r²SCAN gives AuInGa [P4/nmm] a density of 9.92 g cm⁻³, an energy above the convex hull of competing phases of 16 meV per atom, a cohesive energy per atom of 3.14 eV per atom and a density of states at the Fermi level of 0.30 per eV per atom.

r²SCAN+U predicts that FeRuO3 [Pc] has a density of 6.74 g cm⁻³ and a density of states at the Fermi level of 0.086 per eV per atom.

r²SCAN gives Zr3P [Cmcm] a density of 6.32 g cm⁻³, a cohesive energy per atom of 6.03 eV per atom and a density of states at the Fermi level of 0.746 per eV per atom.

PBE gives Hf2WB6 [R-3m] a density of 11.74 g cm⁻³, a cohesive energy per atom of 7.23 eV per atom and a density of states at the Fermi level of 0.27 per eV per atom.

r²SCAN+rVV10 predicts that CsCrSbAs [I4/mmm] has a density of 4.98 g cm⁻³, an energy above the convex hull of competing phases of 111 meV per atom, a cohesive energy per atom of 3.00 eV per atom and a density of states at the Fermi level of 0.43 per eV per atom.

r²SCAN+rVV10 gives Na3Mg2PBr4 [R-3m] a density of 3.08 g cm⁻³, an energy above the convex hull of competing phases of 24 meV per atom and a cohesive energy per atom of 3.17 eV per atom.

r²SCAN gives Ca2AgBiS4 [Fmmm] a density of 4.77 g cm⁻³, an energy above the convex hull of competing phases of 7 meV per atom and a cohesive energy per atom of 4.03 eV per atom.

r²SCAN gives MnFe6InH2 [Fm-3m] a density of 7.84 g cm⁻³, a cohesive energy per atom of 3.71 eV per atom and a density of states at the Fermi level of 0.548 per eV per atom.

r²SCAN predicts that Tl2GaAlTe4 [I-42m] has a density of 6.61 g cm⁻³, an energy above the convex hull of competing phases of 1 meV per atom and a cohesive energy per atom of 2.97 eV per atom.

r²SCAN gives Mn2Zn4As2Te3 [I-4m2] a density of 5.53 g cm⁻³, an energy above the convex hull of competing phases of 14 meV per atom and a cohesive energy per atom of 2.72 eV per atom.

r²SCAN predicts that Th3Rh2CdPb3 [P63mc] has a density of 11.12 g cm⁻³, an energy above the convex hull of competing phases of 42 meV per atom, a cohesive energy per atom of 4.84 eV per atom and a density of states at the Fermi level of 0.09 per eV per atom.

r²SCAN gives CaCu3O4 [Pm-3n] a density of 5.74 g cm⁻³, an energy above the convex hull of competing phases of -17 meV per atom and a cohesive energy per atom of 4.54 eV per atom.

r²SCAN predicts that RuBe4Si [F-43m] has a density of 5.11 g cm⁻³, an energy above the convex hull of competing phases of -78 meV per atom and a cohesive energy per atom of 4.75 eV per atom.

r²SCAN gives Sr2Mn2NiAs3 [P63/mmc] a density of 5.27 g cm⁻³, an energy above the convex hull of competing phases of 33 meV per atom, a cohesive energy per atom of 3.81 eV per atom and a density of states at the Fermi level of 0.35 per eV per atom.

r²SCAN predicts that ZrNF [P21/c] has a density of 5.43 g cm⁻³, an energy above the convex hull of competing phases of -100 meV per atom and a cohesive energy per atom of 6.62 eV per atom.

r²SCAN predicts that BaCoN [Cmcm] has a density of 5.42 g cm⁻³, an energy above the convex hull of competing phases of 29 meV per atom and a cohesive energy per atom of 4.38 eV per atom.

r²SCAN+rVV10 gives RbFeAs [P4/nmm] a density of 4.94 g cm⁻³ and a cohesive energy per atom of 3.27 eV per atom.

r²SCAN predicts that Ru2Si [I4/mmm] has a density of 9.92 g cm⁻³, a cohesive energy per atom of 6.12 eV per atom and a density of states at the Fermi level of 0.842 per eV per atom. As measured, Ru2Si (Pnma) has a density of 9.749 g/cm³ (X-ray).

r²SCAN predicts that Tl3ScF6 [C2/m] (treated as non-magnetic) has a density of 6.78 g cm⁻³ and a cohesive energy per atom of 4.42 eV per atom.

r²SCAN predicts that tetragonal CaTiO3 perovskite has a density of 4.04 g cm⁻³, an energy above the convex hull of competing phases of 18 meV per atom and a cohesive energy per atom of 6.48 eV per atom. In experiments on CaTiO3 (perovskite, optically isometric), the density is 4.05 g/cm³ (stabilised by a few per cent calcium aluminate in solid solution).

r²SCAN gives Be3BC [R-3m] a density of 2.42 g cm⁻³, a cohesive energy per atom of 5.13 eV per atom and a density of states at the Fermi level of 0.02 per eV per atom.

r²SCAN+rVV10 gives KPbBiCl6 [F-43m] a density of 3.32 g cm⁻³ and a cohesive energy per atom of 3.02 eV per atom.

r²SCAN gives PbTh3O7 [P21/m] a density of 9.62 g cm⁻³ and a cohesive energy per atom of 7.28 eV per atom.

r²SCAN+rVV10 gives Ta7Co4B7Te2 [Cm] a density of 11.61 g cm⁻³, an energy above the convex hull of competing phases of 110 meV per atom and a density of states at the Fermi level of 0.41 per eV per atom.

LDA gives MnBe3 [Pm-3m] a density of 4.22 g cm⁻³ and a density of states at the Fermi level of 0.55 per eV per atom.

r²SCAN gives V4Os2BeSi [Pm] a density of 10.31 g cm⁻³, an energy above the convex hull of competing phases of 33 meV per atom, a cohesive energy per atom of 5.88 eV per atom and a density of states at the Fermi level of 0.52 per eV per atom.

r²SCAN+rVV10 gives TlSmS2 [R-3m] a density of 6.46 g cm⁻³ and an energy above the convex hull of competing phases of -19 meV per atom.

r²SCAN+rVV10 gives Tl2AgSbSe4 [C2/c] a density of 7.89 g cm⁻³, an energy above the convex hull of competing phases of 16 meV per atom, a cohesive energy per atom of 2.98 eV per atom and a density of states at the Fermi level of 0.42 per eV per atom.

r²SCAN gives Hf2Ti3Ni9In5 [C2] a density of 9.34 g cm⁻³, an energy above the convex hull of competing phases of 41 meV per atom, a cohesive energy per atom of 4.62 eV per atom and a density of states at the Fermi level of 0.78 per eV per atom.

r²SCAN+rVV10 gives VN3S2Cl2 [P-1] a density of 2.52 g cm⁻³, an energy above the convex hull of competing phases of 323 meV per atom and a cohesive energy per atom of 3.91 eV per atom.

r²SCAN+U gives NaNi2AlO4 [Cmmm] a density of 5.23 g cm⁻³.

r²SCAN+rVV10 predicts that RbNaTl2Te4 [I422] has a density of 6.28 g cm⁻³, an energy above the convex hull of competing phases of 48 meV per atom and a cohesive energy per atom of 2.66 eV per atom.